[HSE06 hybrid DFT] rhombohedral BaSrCa₂Zr₂Ti₂O₁₂ [R3m] (remark: doubtful: it includes the strain energy of another functional's geometry): mixing enthalpy with respect to R3m BaSr₃Zr₂Ti₂O₁₂ and R3m BaCa₃Zr₂Ti₂O₁₂ = 2.779 meV atom⁻¹
[HSE06 hybrid DFT] rhombohedral BaSr₂CaZr₂Ti₂O₁₂ [R3m] (remark: doubtful: it includes the strain energy of another functional's geometry): mixing enthalpy with respect to R3m BaSr₃Zr₂Ti₂O₁₂ and R3m BaCa₃Zr₂Ti₂O₁₂ = 0.241 meV atom⁻¹